According to HSE06 hybrid DFT, monoclinic ScVTe2O8 in P21/c has a calculated energy band gap of an isolated layer of 4.62 eV. According to r²SCAN+rVV10, tetragonal CuIn3As2Se2 (100) in P-4m2 (top layer In2AsSe, then CuInAsSe) has a work function of 3.97 eV. According to r2SCAN meta-GGA, Sc and Sn on each other's sites in cubic Sc3SnB in Pm-3m (charge: 0) has a formation energy of a pair of neighbouring anti-site defects of 5.06 eV. According to r2SCAN meta-GGA, monoclinic DyP5 (10-2) in P21/m (top layer a half-occupied layer of P, then DyP2) has a surface relaxation Δz of the outer P atoms (relative to the slab center, outward positive) of 0.02 angstrom. According to r²SCAN+rVV10 with HSE06 band edges, the Cd vacancy (V_Cd) in monoclinic Ag2CdSiTeSe3 in Cm (at the chemical potential limit most favorable to the defect) has a formation energy at the VBM for charge state +2 of 1.74 eV, a formation energy at the VBM for charge state 0 of 1.19 eV, a formation energy at the VBM for charge state -1 of 1.46 eV and a formation energy at the VBM for charge state -2 of 1.80 eV. At the HSE06 hybrid DFT level, Ta on Zr's site in ZrO2 in Pca21 shows a PL band width W(300 K) for hole capture by the 0 state of 0.67 eV. At the r²SCAN+rVV10 level, vulcanite CuTe (001) in Pmmn (top layer Te, then Cu) shows a surface relaxation Δz of the outer Te atoms (relative to the slab center, outward positive) of 0.01 angstrom. At the r2SCAN meta-GGA level, the (100) surface of VPt in P4/mmm (ending in half a plane of Pt over V) shows a mean in-plane tensile surface stress of 0.9 N/m. At the r2SCAN meta-GGA level, the (112) surface of BaAg2GaSn in Imm2 (ending in half a plane of Ga over Ag and, on the other side, ending in half a plane of Ga over BaSn) shows an average surface formation energy of 0.73 J/m2 and a mean tensile surface stress averaged over in-plane directions of 0.4 N/m. At the r2SCAN meta-GGA level, Y incorporated on the Zr sublattice paired with a H interstitial (Y_Zr–H_i) in tetragonal ZrSiO4 in I41/amd shows a binding energy of the complex (energy released on pairing) for Y_Zr (q = -1) + H_i (q = +1) → (Y_Zr–H_i) (q = 0) of 0.46 eV and a binding energy of the complex (energy released on pairing) for Y_Zr (q = -1) + H_i (q = -1) → (Y_Zr–H_i) (q = -2) of -0.22 eV. At the r²SCAN with HSE06 band edges level, Zr incorporated on the La sublattice (Zr_La) in orthorhombic La4SiO8 in Pnma (4c position, (x, y, z) = (0.01, 0.25, 0.01), growth chemical potentials minimizing the defect's E_form) shows a defect formation enthalpy with the Fermi energy at midgap of -0.08 eV. At the r²SCAN+rVV10 with HSE06 band edges level, the Ge vacancy (V_Ge) in orthorhombic GeO in Pca21 (at the chemical potential limit most favorable to the defect) (remark: further charges may be stable) shows a defect formation enthalpy with the Fermi energy at midgap of 0.70 eV. According to r²SCAN with HSE06 band edges, Si incorporated on the Ga sublattice (Si_Ga) in orthorhombic perovskite YGaO3 (at the chemical potential limit most favorable to the defect) has a formation energy at the VBM for charge state +1 of -2.53 eV and a formation energy at the VBM for charge state 0 of 3.27 eV. At the r²SCAN with HSE06 band edges level, Ca vacancy in Ca3(PO4)2 in R-3m (site 6c at 0 0 0.2) (remark: further charges may be stable) shows a (−1/−2) thermodynamic transition level above the valence band edge of 1.65 eV and a (−1/−2) thermodynamic transition level below the conduction band edge of 5.83 eV. According to r2SCAN meta-GGA, Ba incorporated on the Hf sublattice paired with Zr incorporated on the Hf sublattice (Ba_Hf–Zr_Hf) in monoclinic HfO2 in P21/c has a lowest obtained energy ΔE_min at 4.54 Å defect spacing and charge -2, measured from the closest-pair configuration of 0.04 eV. At the r²SCAN+rVV10 level, tetragonal LiY(BH4)4 in P-42m shows a formation energy relative to the convex hull of 15 meV atom⁻¹, a cohesive energy per atom of 3.44 eV/atom and a density ρ of 1.24 g/cc.